First-principles data

Within LAK, a neutral Al interstitial in Al8As7Sb (Cm) (48-atom cell, from the pure elements) (remark: doubtful: it includes the strain energy of another functional's geometry) is found to have a defect formation enthalpy ΔH_f of 4.09 eV.
Within PET-OMat-S (machine-learned potential), Pb3Sn2Se2Te3 (R3m) is found to have a G_H of 13.56 GPa, a modulus of elasticity (Hill average) of 35.84 GPa, a C11 of 60.34 GPa, a C12 of 24.16 GPa, a C13 of 25.15 GPa and a C33 of 38.29 GPa.
NbPtNi4 (F-43m) was studied in PBEsol, where its E_f equals -0.39 eV per atom.
Within HSE06, a neutral vacancy on the Sc sublattice (next to 3 As and 3 Te) in Sc6GeAs2Te3 (P-1) (simulation box of 36 atoms) is found to have an electronic density of states near the Fermi level (within about 0.4 eV) of 0.231 states/eV per atom.
Within LDA, ScAlN2 (P-4m2) is found to have an elastic Debye temperature θ_D of 611.2 K.
Al substituting for In (site 1 of 4) in In4Te2SeS (R3m) (1 in 16) was studied in vdW-DF3-opt2 (remark: doubtful: it includes the strain energy of another functional's geometry), where its ΔE_sub equals -0.27 eV.
Within SevenNet-l3i5 (machine-learned potential), As substituting for Si in Sc4Si3 (I-43d) (1 in 12) is found to have a ΔE_sub of -1.22 eV.
The (110) surface of Hf3Fe2Cu (P4/mmm) (4.4 Å film) was studied in SevenNet-0 (machine-learned potential), where its surface energy per unit area equals 1.80 J/m².
Within r²SCAN, neutral antisite Ga on the In sublattice (site 2 of 3) in ordered In0.75Ga0.25As (P3m1) (32 atoms per supercell, pure elements as reference) is found to have a defect formation enthalpy ΔH_f of -0.04 eV.
Within r²SCAN, a neutral vacancy on the Al sublattice (site 3 of 3) in La2CoAl8 (P4/mmm) (simulation box of 33 atoms) is found to have an electronic density of states near the Fermi level (within about 0.4 eV) of 0.386 states/eV per atom.
A neutral Pd vacancy (next to 2 Ge and 10 Pd) in Pd8Ge (I4/mmm) (27-atom cell) was studied in r²SCAN, where its average displacement of first-nearest-neighbor atoms away from the defect site equals -0.052 Å and its displacement d_max of the most displaced host atom equals 0.238 Å.
Within SevenNet-l3i5+D3(BJ) (machine-learned potential), a two-dimensional crystal of InGeS3 (P-31m) (1 ML) is found to have an E_f of -0.47 eV per atom.
The (11-20) surface of Sn2GeSe3 (P3m1) (film thickness 4.1 Å) was studied in HSE06, where its electron affinity (EA) equals 3.54 eV.
Within PBEsol, a neutral vacancy on the S sublattice (next to 2 Cd and 2 Pb) in PbCd5S3Se3 (Cm) (simulation box of 36 atoms) is found to have a theoretical largest gap near E_F of 0.635 eV and a theoretical occupied-unoccupied gap of 0.635 eV.
Neutral antisite Sc on the Au sublattice (4-fold site) in SrMg2ScAu4 (R-3m) (32 atoms per supercell, pure elements as reference) was studied in PBEsol, where its defect formation enthalpy ΔH_f equals 1.95 eV.
A substitutional Mn impurity at the Co site (12-fold site) in GdCo9Si2 (I41/amd) (1 out of 18) was studied in SevenNet-0 (machine-learned potential), where its ΔE_sub equals 0.00 eV.
Within r²SCAN, a substitutional P impurity at the O site in Fe3O4 (ferrosoferric oxide) (I41/amd) (1 out of 16) (remark: doubtful) is found to have an electronic density of states near the Fermi level (within about 0.4 eV) of 0.433 states/eV per atom, a degree of spin polarisation around E_F of -98.55 % and a cell spin magnetic moment of 47 μ_B.
A substitutional Ca impurity at the Ba site (site 1 of 2) in Ba3LaTe4 (Cmmm) (1 out of 12) was studied in PBEsol, where its electronic density of states near the Fermi level (within about 0.4 eV) equals 0.392 states/eV per atom.
A substitutional Au impurity at the Cu site in MgScCu2 (P4/mmm) (1 out of 16) was studied in r²SCAN, where its lattice parameter a equals 3.201 Å, its unit-cell edge length c equals 6.405 Å, its mean distance between the dopant and its 8 nearest neighbours equals 2.812 Å and its ΔV/V (per-atom volumes) equals 0.996 %.
A substitutional In impurity at the Mg site in MgRh2Si (P4/mmm) (1 out of 8) was studied in r2SCAN+SOC, where its electronic density of states near the Fermi level (within about 0.4 eV) equals 0.293 states/eV per atom.
A neutral vacancy on the S sublattice (site 5 of 10) in Hf3ZrTaS10 (P3m1) (simulation box of 45 atoms) was studied in mTASK, where its electronic density of states near the Fermi level (within about 0.4 eV) equals 0.280 states/eV per atom.
Within optPBE-vdW, Sb substituting for Ta (site 1 of 2) in SrTa4O11 (P6322) (1 in 8) is found to have a ΔE_sub of 5.55 eV.
A substitutional Ir impurity at the Si site in sinoite (disilicon dinitride oxide) (1 out of 24) was studied in HLE17, where its cell spin magnetic moment equals 1 μ_B and its maximum site-projected spin moment equals 0.580 μ_B.
Within PBEsol, the (110) surface of Ba3Pd2Ge4 (C2/m) (film thickness 11.9 Å) is found to have a work function Φ of 3.17 eV.